{"formula": "amorphous In2O3", "case": "reaction In-O + H2 → In-H + H-O of one molecule with one In-O bond, at one 2.05 Å bond picked for a low product, with the attacked In bonded to 5 O, and the leaving O to 3 In at angles of 100° and 141° to the bond, in the product", "xc": "r2SCAN+rVV10", "remark": "a learned potential made the glass; other bonds change too; reducing the cations instead may be far more favourable; the attacked bond doesn't fully break", "partial charge of the attacked indium from Bader analysis [e]": 1.76, "Bader charge of the leaving oxygen [e]": -1.33, "Bader charge on the attacking H atom of the molecule [e]": -0.36, "Bader charge on the transferred H atom [e]": 0.64}